ordered Sn₀.₂₅Si₀.₇₅O₂ (P3, No. 143) by r2SCAN → formation energy per atom -2.59 eV atom⁻¹
Ni₃Si₃Ti₂Zr (P3m1, No. 156), -1.5% (0001) biaxial strain by PBEsol (remark: doubtful) → static dielectric constant ε0 26.8